DFT results

Co3NiSi8 (space group C2/m) (-0.5% biaxial strain in the (001) plane) was studied in MACE-MPA-0 (machine-learned potential), where its average volume per atom equals 13.0 Å^3/atom.
Si (silicon) (space group C2/m) was studied in GFN1-xTB (tight binding), where its bulk elastic modulus equals 73 GPa. In experiments on Si (Fd-3m), the bulk modulus is 98 GPa (isothermal).